DFT results

GdTe3, Se_Te center (6-fold site) in a sheet, substituted fraction x = 1/24; DFT (PBEsol); unit cell dimension a: 4.272 angstrom; thickness t measured between outermost atomic centres: 9.095 angstrom; average of the 6 shortest interatomic distances from the doping site: 3.008 angstrom; areal strain based on area per atom: -0.941 %
ordered ScAl0.5In1.5Te4 [C2/m, No. 12]; DFT (PBEsol); calculated bandgap: 0.0 eV
Cu4NiCo(010) [Cm, No. 8], thickness t = 4.9 Å; DFT (PBEsol); net magnetization: 0.3 μB per atom
HfZrS4 [Cm]; rev-vdW-DF2; enthalpy of mixing ΔH_mix from the P63mc end members ZrS2 and HfS2: 0.781 meV/atom